According to r2SCAN, the (102) surface of Mn5SiB2 [I4/mcm] has a work function of 4.4 eV.

At the r2SCAN level, the (100) surface of InTaO4 [I41md] shows a surface energy of 0.9 J/m2.

According to r2SCAN+rVV10, Ge4Se7F2 [C222_1] has a density of 4.55 g/cm³, an energy above competing phases of 16 meV/atom and a cohesive energy of 3.56 eV/atom.

According to HSE06, SrBeI4 [P21/c] has a calculated band gap of 4.5 eV.

According to r2SCAN, the (112) surface of Cs3W2Si2N8 [I-42d] has a surface energy of 0.9 J/m2.

At the r2SCAN level, Ni8Cu6Zn [P-3m1] shows a formation energy of 0.0 eV/atom.

According to r2SCAN+rVV10, the (100) surface of ThNi3 [Pmma] (no spin) has a surface energy of 1.9 J/m2.

At the r2SCAN level, the (0001) surface of Hf3SnC2 MAX phase (remark: on the Hf side of (0001), with the saddle 0.64 eV below the gas) shows a barrier to splitting gaseous H2O in r2SCAN of 0.00 eV.

According to r2SCAN, the (001) surface of ScV2N [P4/nmm] has a work function of 2.9 eV.

According to r2SCAN, Ni3Pt7B [Amm2] has a calculated band gap of 0.0 eV.

At the r2SCAN+rVV10 level, MgNiCu2Sb2 [I2_12_12_1] shows a density of 7.14 g/cm³, an energy above competing phases of 78 meV/atom, a cohesive energy of 3.61 eV/atom and a states at Fermi level of 0.38 per eV per atom.

According to r2SCAN, Ge2ClF3 [P2_13] has a formation energy of -1.8 eV/atom.

At the r2SCAN level, IrPd4Pt19Cu8 [Cmmm] shows a shear modulus of 86 GPa and a Young's modulus of 230 GPa.

According to r2SCAN, Cs2CaCl4 [I4/mmm] has a calculated band gap of 5.8 eV.

According to r2SCAN+rVV10, the (110) surface of LiRuRhSn [F-43m] has a work function of 4.5 eV.

According to the study of adsorption in HSE06+D4 (starting from r2SCAN's structures), the (10-14) surface of ZrWC2 [R-3m] has an adsorption energy of H by HSE06+D4 of -0.20 eV, an adsorption energy of N by HSE06+D4 of -0.52 eV and an adsorption energy of H less that of N by HSE06+D4 of 0.32 eV.